Computed values

r²SCAN+DMFT on the frontier bands at 600 K run on layered LiTiO2 (R-3m), bands: r2scan, kelvin: 600 finished: z component of the instantaneous local moment in frontier-band DMFT = 1.01 μ_B